Computed values

Crystal & Symmetry & System & Theory & Remark & Work function [eV] & measured \\
\hline
CdMnTe$_{2}$ & P$\bar{3}$m1 & (10$\bar{1}$0) surface plane, 7.3 Å film & PBEsol & not the ground state & 4.9 & - \\
C54-TiSi$_{2}$ & - & (001) surface plane, 6.4 Å film & PBE & - & 3.8 & TiSi2 (Fddd): work function = 4 eV (approximate mid-value of reported values) \\
2H-Ag & - & (0001) surface plane, 12.0 Å film & PBE & - & 4.5 & Ag (phase not stated): work function = 4.64 eV (one particular crystal face) \\
Mo$_{2}$Se$_{2}$TeS & - & two-dimensional crystal & PBEsol & - & 5.0 & - \\
BaPtSi$_{3}$ & I4mm & (100) surface plane, 8.8 Å film & PBE & - & 3.7 & - \\
Bi & - & (11$\bar{2}$0)-cut slab, about 14 Å thick, with Ge for the outermost Bi & PBEsol & doubtful & 4.4 & - \\
ZnAg$_{3}$ & P6$_{3}$/mmc & (0001) surface plane, 6.9 Å film & LDA & - & 4.8 & - \\
Ti3NbN4 & P4/mmm & (110) surface, 10.8 Å film & PBEsol & - & 3.0 & - \\